## RbGaF3 (rubidium gallium fluoride) (P-1)
DFT-PBEsol results
bulk modulus: 19 GPa

## Hg2Zn3Te5 (I-4m2)
Stillinger-Weber (force field) results
bulk modulus: 48 GPa

## BaHCl2 (P2/m)
PET-MAD-S 1.6 (machine-learned potential) results
bulk modulus: 33 GPa

## Pt2PdGe4 (platinum palladium germanide) (R-3m)
PET-MAD-S 1.6 (machine-learned potential) results
bulk modulus: 121 GPa

## MnPdNi4 intermetallic (P4mm)
MACE-MPA-0 (machine-learned potential) results
bulk modulus: 166 GPa

## WNi5PtCu5 intermetallic (Cm)
SevenNet-l3i5 (machine-learned potential) results
bulk modulus: 188 GPa

## MoMnGaC (molybdenum manganese gallium carbide) (P-3m1)
DFT-PBEsol results
bulk modulus: 189 GPa

## V3Mo5 (P4/mmm)
hybrid DFT (HSE06) results
bulk modulus: 262 GPa

## Hf4Bi5Sb3 (hafnium bismuth antimonide) (Fmm2)
PET-MAD-S 1.6 (machine-learned potential) results
bulk modulus: 85 GPa

## Pt3TeS5 (Cm)
rVV10 results
bulk modulus: 50 GPa

## BaPtAl2 intermetallic (Cmcm)
DFT-PBEsol results
bulk modulus: 60 GPa

## Na4H4Cl5F3 (Cm)
PET-MAD-S 1.6+D3(BJ) (machine-learned potential) results
bulk modulus: 19 GPa